First-principles data

r²SCAN predicts that SrB2PtO6 in R-3 (at 8 GPa) has a wavenumber of the lowest-lying optical phonon at the Brillouin zone centre (negative if imaginary) of 129.2 cm^-1, an average high-frequency dielectric constant of 4.095, a n_avg (long-wavelength limit, mean over directions) of 2.023 and a birefringence Δn (n_e − n_o) of -0.339. PET-MAD-S 1.6 (machine-learned potential) predicts that ZnNiPdCa2 in Imm2 (at a pressure of 5 GPa) has a cell volume per atom of 18.6 A^3/atom. r2SCAN+D3(BJ) predicts that In2Ga2STe3 in P3m1 (+3% biaxial strain in the (0001) plane, other dimensions held) has a mean NN distance of 2.643 Å, a minimum first-shell coordination distance d_min of Ga of 2.441 Å and a maximum first-shell Ga–neighbour separation r_max of 2.709 Å. AM05 gives MoTa4Ti in C2/m (uniaxially strained by +1.5% along [100], zero transverse strain) a density of electronic states g(E) within roughly 0.2 eV on either side of the Fermi level of 1.353 states/eV per atom. HSE06 gives Ni2SrSi2N in I4/mmm (+3% uniaxial strain parallel to [100]) a density of electronic states g(E) within roughly 0.2 eV on either side of the Fermi level of 0.238 states/eV per atom, a strain energy per atom of 3.811 meV per atom and a uniaxial stress σ (positive in tension) of 3.056 GPa. SevenNet-0+D3(BJ) (machine-learned potential) predicts that α-N in Pa-3 has a cell volume per atom of 22.3 A^3/atom. HSE06 gives CaO (biaxial ε_∥ = -3%, (111) plane) a calculated bandgap energy of 5.17 eV. When unstrained CaO (NaCl type, Fm-3m) is measured, the band gap is 7.0 eV (approximate value). AM05 predicts that BiZnTi in I4/mmm (under +5.4% shear between [110] and [001]) has a density of electronic states g(E) within roughly 0.2 eV on either side of the Fermi level of 0.660 states/eV per atom, a strain energy per atom of 7.917 meV per atom and a τ of 2.371 GPa.